Simulation summary

According to r2SCAN+rVV10//rev-vdW-DF2, the reaction SiHCl3* → SiHCl2* + Cl* on Si-terminated tetragonal MoSi2(112) precovered with 2.4 (CH3)3CN per nm² (A = 1.65 nm²) (remark: not checked against measurements; the layer rearranges into a higher form than its reference, and a lower one may exist) has a reaction energy (each species adsorbed separately) of -0.95 eV.
At the ωB97M-V//r2SCAN+rVV10 level, the reaction AsH2* + H* → AsH* + H2(g) (elimination from an adsorbed fragment; the group's H leaves with the other site's H, and its As atom bonds to that site) at two bonded surface atoms (In-AsH2 and As-H) on otherwise clean InAs(110) surface (surface supercell of 1.57 nm²) (remark: not checked against measurements; the surface rearranged as it relaxed) shows a reaction energy (to the separated products) of 0.74 eV, a reaction energy (to the adsorbed products, before desorption) of 0.64 eV and a desorption energy of the gaseous product of 0.10 eV.
At the optB88-vdW//rev-vdW-DF2 level, AlClI(ads) → AlCl(ads) + I(ads) on Al/Cu-terminated θ-CuAl2(101) (remark: this method puts whole depositions too far uphill) shows a reaction energy (each species adsorbed separately) of -0.12 eV.
At the r2SCAN+rVV10 level, the reaction O-H* + O-Y(OH)2* → (O)2Y(OH)* + H2O (condensation; following O-H* + YCp3 → O-Y(C5H5)2* + CpH and then O-Y(C5H5)2* + H2O → O-Y(C5H5)(OH)* + CpH and then O-Y(C5H5)(OH)* + H2O → O-Y(OH)2* + CpH; the grafted Y is bonded to two O and one OH of the surface) on a-SiO2 at a surface coverage of 4.1 OH/nm² (simulation cell of area 1.45 nm²) (remark: not checked against measurements; a surface group had already gained or lost an atom, unlike in the equation; may be largely strain; one patch of a glass that a learned potential made; the starting fragment isn't quite the equation's) shows a reaction energy (to the separated products) of 0.84 eV, a reaction energy (to the adsorbed products, before desorption) of -0.14 eV and a desorption energy of the gaseous product of 0.98 eV.
At the r2SCAN+rVV10//rev-vdW-DF2 level, the reaction Ta(NH3)(Cp)* → Ta(NH2)(Cp)* + H* on N-terminated ε-TaN(10-11) (remark: this method puts whole depositions too far uphill) shows a reaction energy (each species adsorbed separately) of -1.42 eV.
At the PBE0-D3(BJ) on r2SCAN+rVV10 geometries level, the reaction Al-O + NH3 → Al-NH2 + H-O of one molecule with one Al-O bond in vitreous Al2SiO5 (at one Al–O–Al bridge of 169° chosen for a low-energy transition state and product, scissile bond 1.72 Å, 4 O around the attacked Al, 2 Al around the leaving O) (remark: the same calculation in r2SCAN+rVV10 missed its lab check on reaction energies; a learned potential made the glass; other bonds change too; the search is unsure in glasses with a metal; the attacked bond doesn't fully break) shows a reaction energy (from the free gas and the empty glass, negative if favourable) of -1.28 eV.
According to RPBE//rev-vdW-DF2, the reaction CH2CN* → CHCN* + H* on Co/Si-terminated CoSi2(110) (remark: not checked against measurements) has a reaction energy (each species adsorbed separately) of 0.29 eV.
According to r2SCAN+rVV10//rev-vdW-DF2, RhCl(CO)* dissociation into RhCl* and CO* on Rh(100) (remark: this method puts whole depositions too far uphill) has a reaction energy (each species adsorbed separately) of 0.17 eV.
At the HSE06-D3(BJ)//r2SCAN+rVV10 level, the reaction C2H5* + H* → C2H6(g) (recombinative desorption) at two neighbouring top atoms (N-C2H5 and N-H) on InN(000-1) with H background coverage around the reaction site (H on 3 of every 4 surface atoms, 1.30 nm² slab cell) (remark: not checked against measurements; its electronic state is in doubt) shows a reaction energy (to the adsorbed products, before desorption) of 3.78 eV and a desorption energy of the gaseous product of 0.31 eV.
According to optB88-vdW//rev-vdW-DF2, the decomposition of Si3H8* to SiH3SiH2SiH2* + H* over silicon-terminated Mo3Si(110) with preadsorbed fluorine (14.8 atoms/nm²) (A = 1.35 nm²) (remark: not checked against measurements; the surface itself rearranges; the layer rearranges into a lower form than its reference; it may split as it lands; the layer has a lower arrangement that the search missed; may include a further rebuilding of the surface) has a reaction energy (each species adsorbed separately) of -0.14 eV.
According to RPBE//r2SCAN+rVV10, the etch step (*C)3Si• + F2(g) → (*C)3SiF + F(g) (the dangling bond taking F from F2) on 4H-SiC(0001) surface with each topmost Si atom terminated by one H atom (in-plane cell area of 0.98 nm²) (remark: not checked against measurements; on the hexagonally stacked one of this polytype's two terraces; other bonds change too) has a reaction energy (from the separated reactants to the separated products) of -4.30 eV, a reaction energy (from the separated reactants to the adsorbed products, before desorption) of -6.56 eV and a desorption energy of the gaseous product of 2.26 eV.
According to rev-vdW-DF2, the reaction Ru(tmm)(CO)2* → Ru(tmm)(CO)* + CO* on Al/Ru-terminated RuAl(110) (tmm: trimethylenemethane) (remark: this method puts whole depositions too far uphill) has a reaction energy (each species adsorbed separately) of -0.28 eV.
According to RPBE//rev-vdW-DF2, the reaction CH2CHCH* → CHCHCH* + H* on Al-terminated NiAl(100) (remark: not checked against measurements) has a reaction energy (each species adsorbed separately) of -0.60 eV.
According to rev-vdW-DF2 on r2SCAN+rVV10 geometries, the reaction S-S + HCl → S-Cl + H-S of one molecule with one S-S bond in amorphous GeS2 (at one 2.06 Å bond picked for a low product, with the attacked S bonded to 1 S and 1 Ge, and the leaving S to 1 S and 1 Ge at an angle of 114° to the bond) (remark: the same calculation in r2SCAN+rVV10 missed its lab check on reaction energies; a learned potential made the glass) has a reaction energy (from the free gas and the empty glass, negative if favourable) of -0.24 eV.
At the rev-vdW-DF2 level, the elementary step HCOOH* → HCOO* + H* on EtCp-covered Ir(211) (1.6 EtCp nm⁻²) (A = 1.82 nm²) (remark: not checked against measurements) shows a reaction energy (each species adsorbed separately) of -1.21 eV.
According to r2SCAN+rVV10//rev-vdW-DF2, the reaction AlH(iPr-amd)* → Al(iPr-amd)* + H* on Co(0001) (iPr-amd: N,N'-diisopropylacetamidinate) (remark: this method puts whole depositions too far uphill; its magnetic state may differ from rev-vdW-DF2's) has a reaction energy (each species adsorbed separately) of -1.18 eV.